Calculated properties

RuPt₄Zn [No. 123]
functional: PET-OMat-S (machine-learned potential)
volume: 15 Å³ per atom

AuGe₄GaSb₄ [No. 3], at p = 3 GPa
functional: PBEsol
volume: 22 Å³ per atom

CdGa₂SiO₆ [No. 187]
functional: rev-vdW-DF2
volume: 12 Å³ per atom

YCu3P2 [P-3m1]
functional: rev-vdW-DF2
volume: 15 Å³ per atom

PbCd₂SeTe₂ [No. 8]
functional: PET-OMAD-S (machine-learned potential)
volume: 35 Å³ per atom

BaIr [No. 63]
functional: OFR2
volume: 30 Å³ per atom

YNiAl₄Si₂ [No. 166]
functional: r²SCAN
volume: 18 Å³ per atom

Pd7PbP2 [I4/mmm], -1.2% biaxial strain in the (001) plane
functional: PET-OMat-S (machine-learned potential)
volume: 16 Å³ per atom

V₂Pd₃ [No. 139], uniaxially strained by -1.5% along [110]
functional: MEAM (force field)
volume: 14 Å³ per atom

PbSi6C3Ge4 [Cm]
functional: SevenNet-0 (machine-learned potential)
volume: 17 Å³ per atom

ordered Hg₀.₆Zn₀.₄Te [No. 8]
functional: Stillinger-Weber (force field)
volume: 31 Å³ per atom

Al₂TeO₆ [No. 162], under biaxial strain of -3% in the (112̄0) plane
functional: PET-OMAD-S (machine-learned potential)
volume: 9 Å³ per atom